## hydroxylated (101) face of α-cristobalite (SiO2) bearing 4.9 Q³ silanols per nm², etch step (*O)2SiCl2 + HCl(g) + H2O(g) → (*O)SiCl3 + *OH + H2O(g) (HCl breaking the Si-O back bond, with H2O as the proton's relay; once the site has reacted with 1 HCl), 1.63 nm² slab model
HSE06-D3(BJ)//r2SCAN+rVV10 with a ωB97M-V cluster correction results
remark: not checked against measurements; a better way to the gas may need less
desorption energy of the gaseous product: 0.58 eV

## Mo(CH2CHCHCH2)3(ads) → Mo(CH2CHCHCH2)2(CH2CHCCH2)(ads) + H(ads) on Mo(110) at a CH2CHCHCH2 precoverage of 1.7 nm⁻², lateral cell area: 1.75 nm²
rev-vdW-DF2 results
C-H distance in the transition state (breaking bond): 1.51 Å
magnitude of the transition state's imaginary frequency (rigid slab): 1067 cm-1
net Bader charge on the adsorbate in the transition state: -3.16 e
zero-point correction to the forward barrier: -0.12 eV

## ferroelectric orthorhombic HfO2, Ta-Mg pair (Ta_Hf–Mg_Hf), charge 0, spin 1/2, about C1 symmetry, nucleus: Ta with 7 O at 1.86 to 2.22 Å, part of the defect, 3.49 Å from the atom with the most spin
DD-PBE0 on HSE06 geometries results
remark: this charge is never the stable one; the electron may be partly the host's own
net spin on the atom (in its Voronoi cell): -0.001 electrons

## activated complex in the gas-phase protolytic reaction between Ti(OH)3I and H2O that yields Ti(OH)4 and HI, on the singlet potential energy surface
ωB97X-D3(BJ) results
H-I distance (forming bond): 1.77 Å
H-I Mayer bond order (forming bond): 0.71

## gaseous BO2, name: boron dioxide
G0W0@ωB97X-D3(BJ)//ωB97X-D3(BJ) results
remark: not checked against measurements
binding energy of occupied level 1 (counted from the highest, with levels of like energy grouped): 13.2 eV
binding energy of occupied level 2 (counted from the highest, with levels of like energy grouped): 13.7 eV
binding energy of occupied level 3 (counted from the highest, with levels of like energy grouped): 13.9 eV
binding energy of occupied level 4 (counted from the highest, with levels of like energy grouped): 14.7 eV
binding energy of occupied level 5 (counted from the highest, with levels of like energy grouped): 15.3 eV
binding energy of occupied level 6 (counted from the highest, with levels of like energy grouped): 15.7 eV

## cubic BN (F-43m) with a 3.12% C fraction on the B sublattice (2.7×10²¹ cm⁻³), periodically repeated neutral impurity with 3m point symmetry, at the pure host's r2SCAN lattice constants, SOC not included
HSE06 on r2SCAN geometries results
remark: not checked against measurements; one dopant per cell can't show mixed charge states
number of free carriers per dopant in the host's bands: 0.00

## Si-I, Sb-Pt pair (Sb_Si–Pt_Si), total magnetization (μB): 0 for q = +1, 1 for q = 0
HSE06 results
remark: from an extrapolated curve; such barriers missed their lab check, and real ones can be far lower
classical capture barrier from the configuration-coordinate curves (electron capture at charge +1): 0.39 eV
classical capture barrier from the configuration-coordinate curves (hole capture at charge 0): 0.31 eV

## pristine (0001) surface of hexagonal La2O3, ordered monolayer of C6H6O (R-OH → RO* + H*, R = phenyl, H* on a surface anion)
BEEF-vdW on rev-vdW-DF2 geometries results
remark: not checked against measurements; a small difference, which magnifies errors; at one density or more, includes a rearrangement of the surface
reaction energy per added molecule (on going from 2.99 to 3.74 per nm², negative if favourable): -1.6 eV
reaction energy per added molecule (on going from 3.74 to 4.99 per nm², negative if favourable): -0.2 eV

## hydrogenated amorphous silicon carbide (a-SiC:H, 42 at.% H, Si40C44H60 cell), reaction Si-H + CH3OH → Si-OCH3 + H2 of one molecule with one Si-H bond, avg. over 3 typical bond sites
rev-vdW-DF2 on r2SCAN+rVV10 geometries results
remark: barely checked against measurements; the glass is a bond-switching model; probably about 0.2 eV too low, to judge by coupled cluster on molecules
transition-state energy (relative to the free gas and the empty glass): 2.50 eV
activation barrier (from the molecule's lowest state beside the bond): 2.17 eV

## zinc-blende Si0.5Ge0.5 (#216), Cd on the Si site (Cd_Si), an ordered alloy, charge 0, spin 1, about C3v symmetry, nucleus: Ge with 3 Si at 2.37 Å and 1 Cd at 2.50 Å, 4.21 Å from the atom with the most spin
PBEsol on HSE06 geometries results
remark: the ground state is unsure; probably depends on the cell's size
net spin on the atom (in its Voronoi cell): 0.016 electrons

## bare (100)-oriented TiN surface, ordered monolayer of the carboxylic acid C7HF5O2 (R-COOH → RCOO* + ½ H2, R = pentafluorophenyl)
rev-vdW-DF2 results
remark: not checked against measurements; a small difference, which magnifies errors
reaction energy per added molecule (on going from 2.80 to 3.20 per nm², negative if favourable): -3.0 eV
reaction energy per added molecule (on going from 3.20 to 3.74 per nm², negative if favourable): -3.3 eV

## the gas-phase dissociative electron attachment e⁻ + SbCl2(NHtBu) → SbCl(NHtBu)⁻ + Cl
ωB97M-V//ωB97X-D3(BJ) results
remark: not checked against measurements
thermochemical threshold energy at 0 K: 1.94 eV